DFT results

According to PET-MAD-S 1.6 (machine-learned potential), KLaTiNbO6 in No. 216 (ε_[111] = -0.8%, uniaxial) has a strain energy of 0.468 meV/atom and a uniaxial stress (+ tensile, − compressive) of -1.678 GPa. At the DFT-PBE level, a sheet of WTe2 (+1% biaxial strain in its plane) shows a strain energy of 2.553 meV/atom and an average in-plane stress (tensile positive) of 1.061 N/m. At the PET-MAD-S 1.6 (machine-learned potential) level, HfZrGe2O8 in No. 82 (ε = +1% along [110], all other strain components zero) shows a strain energy of 1.354 meV/atom and a uniaxial stress (+ tensile, − compressive) of 4.063 GPa. According to DFT-PBEsol, In2Au2O3S3 in No. 5 (biaxially strained by +2% in the (100) plane) has a strain energy of 3.002 meV/atom and a mean in-plane normal stress in the tension-positive convention of 1.504 GPa. According to PET-OMat-S+D3(BJ) (machine-learned potential), Mo4Se5Te3 in P3m1 (+3.6% biaxial strain in the (0001) plane, other dimensions held) has a strain energy of 33.22 meV/atom and a mean in-plane normal stress in the tension-positive convention of 6.397 GPa. According to DFT-PBE, MgHgSeTe in R3m (-4.5% uniaxial strain along [1-100]) has a strain energy of 8.089 meV/atom and a uniaxial stress (+ tensile, − compressive) of -1.692 GPa. According to PET-OMAD-S (machine-learned potential), Sn2Ge3SiN8 in No. 8 (ε_[001] = -1.2%, uniaxial) has a strain energy of 1.865 meV/atom and a uniaxial stress (+ tensile, − compressive) of -4.698 GPa. According to DFT-PBEsol, lead metaniobate (PbNb2O6) in No. 146 (+1.5% biaxial (0001) strain at constant perpendicular cell length) has a strain energy of 3.332 meV/atom and a mean in-plane normal stress in the tension-positive convention of 2.990 GPa. At the GFN1-xTB (tight binding) level, Sn3Ge in No. 115 (biaxially strained by -1.6% in the (001) plane) shows a strain energy of 3.090 meV/atom and a mean in-plane normal stress in the tension-positive convention of -1.030 GPa. At the SCAN level, bismuth oxyselenide (Bi2O2Se) in No. 139 (biaxially strained by +0.8% in the (110) plane) (remark: doubtful: it includes the strain energy of another functional's geometry) shows a strain energy of -0.660 meV/atom. At the DFT-r2SCAN level, HgZn3S3Te in Cm (+1.5% uniaxial strain along [001]) shows a strain energy of 0.929 meV/atom and a uniaxial stress (+ tensile, − compressive) of 0.860 GPa. According to GFN1-xTB (tight binding), Si8CGe7 in No. 38 (ε = +2% along [100], all other strain components zero) has a strain energy of 3.484 meV/atom and a uniaxial stress (+ tensile, − compressive) of 2.540 GPa. According to MACE-MPA-0 (machine-learned potential), WMo7N8 in No. 187 (ε_[1-100] = -1%, uniaxial) has a strain energy of 1.686 meV/atom and a uniaxial stress (+ tensile, − compressive) of -5.461 GPa. According to PET-OMat-S (machine-learned potential), PtNiGe2 in Pmn21 (+5.4% shear strain between [010] and [001]) has a strain energy of 11.03 meV/atom and a shear stress of 4.208 GPa. According to MACE-MPA-0+D3(BJ) (machine-learned potential), Ga8Se5S3 in No. 156 (biaxially strained by -1.5% in the (0001) plane) has a strain energy of 4.505 meV/atom and a mean in-plane normal stress in the tension-positive convention of -2.121 GPa. According to DFT-PBE, Ge3Si3N8 in R3 (-1.2% biaxial strain in the (0001) plane) (remark: doubtful) has a strain energy of 5.269 meV/atom. At the PET-MAD-S 1.6 (machine-learned potential) level, Zn3S2Se in No. 156 (+2.4% biaxial (11-20) strain at constant perpendicular cell length) shows a strain energy of 11.80 meV/atom and a mean in-plane normal stress in the tension-positive convention of 3.622 GPa. At the PET-OMAD-S+D3(BJ) (machine-learned potential) level, TiSn3S5Se3 in No. 156 (ε_[1-100] = +1.2%, uniaxial) shows a strain energy of 1.054 meV/atom and a uniaxial stress (+ tensile, − compressive) of 1.293 GPa. At the MEAM (force field) level, aluminum nitride (AlN) (+1.5% biaxial (0001) strain at constant perpendicular cell length) shows a strain energy of 7.464 meV/atom and a mean in-plane normal stress in the tension-positive convention of 7.340 GPa. According to MACE-MPA-0 (machine-learned potential), K2PbSiTe4 in No. 12 (biaxially strained by +1.5% in the (001) plane) has a strain energy of 2.146 meV/atom and a mean in-plane normal stress in the tension-positive convention of 0.644 GPa. According to DFT-PBE, SiC7 in No. 215 (biaxially strained by +1% in the (001) plane) has a strain energy of 3.282 meV/atom and a mean in-plane normal stress in the tension-positive convention of 7.682 GPa. At the PET-OMAD-S (machine-learned potential) level, SnGe in No. 12 (biaxially strained by +0.75% in the (001) plane) shows a strain energy of 0.799 meV/atom and a mean in-plane normal stress in the tension-positive convention of 0.750 GPa. According to MACE-MPA-0 (machine-learned potential), ZrRuCo5Ge6 in Cmm2 (-1.5% biaxial strain in the (010) plane) has a strain energy of 7.239 meV/atom and a mean in-plane normal stress in the tension-positive convention of -5.838 GPa. According to DFT-PBEsol, Cd2HfTiO6 in No. 146 (biaxially strained by -1% in the (0001) plane) has a strain energy of 2.665 meV/atom and a mean in-plane normal stress in the tension-positive convention of -3.452 GPa. According to PW91, Hg2STe in No. 156 (ε_[0001] = -1%, uniaxial) has a strain energy of 0.578 meV/atom and a uniaxial stress (+ tensile, − compressive) of -0.549 GPa. At the CHGNet 0.3.0+D3(BJ) (machine-learned potential) level, cubic lanthanum aluminum oxide (ε = +3% along [110], all other strain components zero) shows a strain energy of 9.597 meV/atom and a uniaxial stress (+ tensile, − compressive) of 9.403 GPa. At the PBE+D3(BJ) level, TiVCl6 in No. 162 (ε = +1.6% along [0001], all other strain components zero) (remark: doubtful) shows a strain energy of 1.269 meV/atom. According to PET-MAD-S 1.6+D3(BJ) (machine-learned potential), Hf8O13 in No. 148 (biaxially strained by -1.6% in the (10-10) plane) has a strain energy of 4.728 meV/atom and a mean in-plane normal stress in the tension-positive convention of -3.434 GPa. According to PBE+D3(BJ), t-selenium (+2% biaxial (11-20) strain at constant perpendicular cell length) has a strain energy of 5.161 meV/atom and a mean in-plane normal stress in the tension-positive convention of 1.699 GPa. According to rigid-ion Morse (force field), SnGe2SiO8 in No. 47 (biaxially strained by -0.75% in the (001) plane) has a strain energy of 2.378 meV/atom and a mean in-plane normal stress in the tension-positive convention of -5.286 GPa. According to EAM (force field), CoNiCu2 in No. 156 (biaxially strained by -2% in the (0001) plane) has a strain energy of 10.35 meV/atom and a mean in-plane normal stress in the tension-positive convention of -7.569 GPa. According to MACE-MPA-0+D3(BJ) (machine-learned potential), YLuSi2O7 in No. 5 (ε_[001] = +1%, uniaxial) has a strain energy of 0.516 meV/atom and a uniaxial stress (+ tensile, − compressive) of 1.299 GPa.